Computed values

Within r²SCAN+rVV10, Sc2SiSe in Cmcm is found to have a ρ_calc of 4.30 g/cc, an energy relative to the most stable decomposition products of 0 meV/atom, an E_coh of 5.39 eV atom⁻¹ and a D(EF) of 0.44 per eV per atom.
Within r2SCAN, Sc7Ni2Te2 in Imm2 is found to have a ρ_calc of 4.81 g/cc, an energy relative to the most stable decomposition products of 4 meV/atom, an E_coh of 4.50 eV atom⁻¹ and a D(EF) of 0.74 per eV per atom.
Within r²SCAN+rVV10, CsErZnTe3 in #63 is found to have a ρ_calc of 5.91 g/cc and an energy relative to the most stable decomposition products of -26 meV/atom. Measurements on it find a density of 5.916 g/cm³ (orthorhombic, 153 K, calculated from X-ray cell).
Within r2SCAN, Y4CoCu3 in Pmm2 is found to have a ρ_calc of 5.91 g/cc, an energy relative to the most stable decomposition products of 28 meV/atom, an E_coh of 4.30 eV atom⁻¹ and a D(EF) of 0.69 per eV per atom.